DFT results

When the reaction MoO2(acac)2(g) + CH3CH(CH3)OH(g) → Mo(s) + CH3C(CH3)O(g) + 4 CH3CHO(g) + 2 CO(g) (acac: acetylacetonate) is calculated with ωB97M-V with measured sublimation enthalpies (remark: this method missed its lab check), the reaction enthalpy at 298 K is 3.48 eV.

When ZB AlN containing 16.7% scandium (cation basis) (no applied stress, one SQS realization with cell contents Al$_{40}$Sc$_{8}$N$_{48}$) is calculated with DFT-LDA, the lattice constant a is 4.419 Å.

We ran r²SCAN+rVV10 on a C atom (bonded to 2 H, N and C; C-N 1.46 Å, C-C 1.52 Å) of intact adsorbed SiH3(NEt2) on clean RuAl(110) surface (θ = 1.00 nm⁻²) (remark: at best metastable, as a reacted form is lower) and found that its shortest bond length C-H is 1.09 Å, its longest bond length C-H is 1.11 Å and its height above the adsorbate-free surface's top heavy atom is 3.5 Å.

When substitutional H (H_Al) in the off-centre configuration in Al$_{3}$Ti (titanium trialuminide) [I4/mmm, No. 139] (Al 2b site, D0_22 structure) is calculated with RPBE (remark: not checked against measurements), the formation energy relative to that of H's most stable site (extreme Al-rich limit, where a native defect costs no energy) is 1.94 eV, the formation energy relative to that of H's most stable site (extreme Ti-rich limit, where a native defect costs no energy) is 1.34 eV and the formation energy relative to that of H's most stable site (chemical potentials midway between their two extremes) is 1.64 eV.

When a C atom (in C2H3O2; bonded to 2 O and C) of reacted acetic acid (split into C2H3O2 (on Hf) and H (on O)) on amorphous HfO2 with 6.7 F per nm² (coverage 0.84 per nm²) is calculated with r²SCAN+rVV10 (remark: one small patch, and a learned potential made the glass; the surface is metastable, as it has a lower form; other products may be lower), the bond length C-O is 1.27 Å, the bond length C-C is 1.49 Å and the height above the adsorbate-free surface's top heavy atom is -0.5 Å.

When an O atom (bonded to 1 In and 3 Zn at 1.89 to 2.18 Å) in a-In–Ga–Zn–O with cation ratio In:Ga:Zn = 4:2:3 (defect-free, melt-quenched sample 3) is calculated with HSE06 on r²SCAN geometries (remark: such values missed their lab check; a learned potential made the glass), the quadrupole coupling C_Q of ¹⁷O is 2.45 MHz.

We ran r²SCAN on amorphous InGaZnO$_{4}$ (quenching rate = 270 K/ps) with one O atom replaced by N (fourfold oxygen site, bonds of 2.00 and 2.00 Å to Zn, 2.09 Å to In and 2.26 Å to Ga before defect formation) (remark: a learned potential made the glass; not checked against measurements, and a related check on crystals missed; a single hole may be bound too weakly; one site in one model) and found that its transition level below conduction band (0/-1) is 0.18 eV and its transition level above valence band (0/-1) is 0.98 eV.

When CHCCCH2CHC adsorbed on Rh(211) is calculated with rev-vdW-DF2, the shortest bond from adsorbate C to surface Rh is 1.92 Å and the longest C-C bond length within the adsorbate is 1.51 Å.